Au3NbTe4 in P-43m, Pb substituting for Au, 1 in 12 by mBEEF -> substitutional energy 1.89 eV
Sc6Au5Ga in C2/m, neutral Au vacancy (12-fold site), 36-atom cell by r2SCAN -> DOS within ~0.4 eV of E_F 0.691 states/eV per atom
CsIBr₂(101̄0) surface in R3̄m, No. 166, 3.7 Å thick by HSE06 (remark: doubtful: a label or description may not fit the structure that was computed) -> surface formation energy 0.05 J/m²
BiSO₃F in P2₁/m, No. 11 by SevenNet-0 (machine-learned potential) -> polycrystalline shear modulus in the Voigt-Reuss-Hill approximation 19.94 GPa, E_Hill 51.84 GPa, VRH Poisson's ratio 0.300, longitudinal acoustic velocity (polycrystalline average) 3.804 km s⁻¹, transverse wave speed c_T in a polycrystalline solid 2.033 km s⁻¹, Debye temperature Θ_D from the average sound velocity 259.6 K